Calculated properties

With anisotropic Eliashberg theory in r2SCAN, we obtain for Cu2ZrIn (Fm-3m) a Tc (anisotropic Eliashberg, r2SCAN) of 0.0 K.

With anisotropic Eliashberg theory in r2SCAN, we obtain for Ni3Sn4 (C2/m) a Tc (anisotropic Eliashberg, r2SCAN) of 0.0 K.

With anisotropic Eliashberg theory in r2SCAN, we obtain for Hf2 N2 Ti1 (R-3m) a Tc (anisotropic Eliashberg, r2SCAN) of 0.0 K.

Calculations on B1 N2 Zr4 (Cmcm) with anisotropic Eliashberg theory in r2SCAN yield a Tc (anisotropic Eliashberg, r2SCAN) of 0.2 K.

Calculations on Ga1 Pd1 Y1 (Pnma) with anisotropic Eliashberg theory in r2SCAN yield a Tc (anisotropic Eliashberg, r2SCAN) of 0.9 K.

Calculations on Mo7 Tc1 (Im-3m) with anisotropic Eliashberg theory in r2SCAN yield a Tc (anisotropic Eliashberg, r2SCAN) of 8.3 K.

Calculations on Ge2 La1 Ni1 (Cmcm) with anisotropic Eliashberg theory in r2SCAN yield a Tc (anisotropic Eliashberg, r2SCAN) of 0.4 K.

Calculations on La2InGe2 (P4/mbm) with anisotropic Eliashberg theory in r2SCAN yield a Tc (anisotropic Eliashberg, r2SCAN) of 1.1 K.

With anisotropic Eliashberg theory in r2SCAN, we obtain for Ca1 Hf1 Pt2 (Fm-3m) a Tc (anisotropic Eliashberg, r2SCAN) of 1.5 K.

With anisotropic Eliashberg theory in r2SCAN, we obtain for HgCd2 (I4/mmm) a Tc (anisotropic Eliashberg, r2SCAN) of 1.8 K.

Calculations on Na7 Tl1 (Fm-3m) with anisotropic Eliashberg theory in r2SCAN yield a Tc (anisotropic Eliashberg, r2SCAN) of 0.0 K.

With anisotropic Eliashberg theory in r2SCAN, we obtain for Hf5TiC5 (C2/m) a Tc (anisotropic Eliashberg, r2SCAN) of 0.4 K.

Calculations on Ga5 Pt3 Sm2 (Ibam) with anisotropic Eliashberg theory in r2SCAN yield a Tc (anisotropic Eliashberg, r2SCAN) of 1.9 K.

With anisotropic Eliashberg theory in r2SCAN, we obtain for Pd1 Y1 Zn1 (P-62m) a Tc (anisotropic Eliashberg, r2SCAN) of 2.8 K.

Calculations on C1 In2 Pd2 Rh4 (P4/mmm) with anisotropic Eliashberg theory in r2SCAN yield a Tc (anisotropic Eliashberg, r2SCAN) of 0.4 K.

With anisotropic Eliashberg theory in r2SCAN, we obtain for Sb1 Sc5 Te4 (I4/m) a Tc (anisotropic Eliashberg, r2SCAN) of 1.9 K.

Calculations on Cu8 Ga1 (I4/mmm) with anisotropic Eliashberg theory in r2SCAN yield a Tc (anisotropic Eliashberg, r2SCAN) of 0.0 K.

Calculations on Er3 Ni6 Sn5 (Immm) with anisotropic Eliashberg theory in r2SCAN yield a Tc (anisotropic Eliashberg, r2SCAN) of 0.6 K.

Calculations on PrRe2Si2 (Imma) with anisotropic Eliashberg theory in r2SCAN yield a Tc (anisotropic Eliashberg, r2SCAN) of 0.0 K.

With anisotropic Eliashberg theory in r2SCAN, we obtain for Al1 Hf2 Tc1 (Fm-3m) a Tc (anisotropic Eliashberg, r2SCAN) of 0.0 K.

With anisotropic Eliashberg theory in r2SCAN, we obtain for C2 Sc2 W1 (C2/c) a Tc (anisotropic Eliashberg, r2SCAN) of 0.2 K.

With anisotropic Eliashberg theory in r2SCAN, we obtain for N5 Ta1 Ti4 (I4/m) a Tc (anisotropic Eliashberg, r2SCAN) of 15.2 K.

Calculations on Mo1 Nb3 Se8 (Pm) with anisotropic Eliashberg theory in r2SCAN yield a Tc (anisotropic Eliashberg, r2SCAN) of 19.7 K.

Calculations on Cu7 Li2 Zn3 (Fmmm) with anisotropic Eliashberg theory in r2SCAN yield a Tc (anisotropic Eliashberg, r2SCAN) of 0.0 K.